[PBE0-D3(BJ)] gas-phase reaction GaBr3(PMe3) → GaBr3 + PMe3: Ga-L bond length in the reactant (L = leaving ligand, bound through P) = 2.375 Å, total Wiberg-Mayer bond order to the leaving ligand = 0.67, relaxed force constant of the cleaved bond, before cleavage = 123 N/m, q_Bader(LG), reactant (LG = leaving group) = 0.33 e, electronic dissociation energy to unrelaxed fragments = 221 kJ/mol